ordered Ta0.75Nb0.25Co2 in No. 160, spins alternating (11-20) planes; GGA-PBE (remark: doubtful: it includes the strain energy of another functional's geometry); energy relative to the ferromagnetic start: 2.78 meV per Co atom
clinopyroxene cobalt metagermanate, no spin; GGA-PBEsol (remark: doubtful: two programs disagree under PBEsol); energy relative to the ferromagnetic start: 324.3 meV per Co atom
SrZrCo4As4 in C2/m, no spin; WC (remark: doubtful: it includes the strain energy of another functional's geometry); energy relative to the ferromagnetic start: 55.06 meV per Co atom
L10 PtCo, no spin; r2SCAN meta-GGA (remark: doubtful: it includes the strain energy of another functional's geometry); energy relative to the ferromagnetic start: 725.7 meV per Co atom